With r²SCAN, we obtain for Na3BAs2 in Ibam, orthorhombic a net magnetic moment of 0.0 μB per atom.
Calculations on RaBaFe4O8 in P-31m, trigonal with r2SCAN+U yield a net magnetic moment of 0.0 μB per atom.